Calculated properties

1. TaNb3P4 (C2): DFT (PBEsol) (remark: without LO-TO splitting) highest zone-center phonon 411 cm⁻¹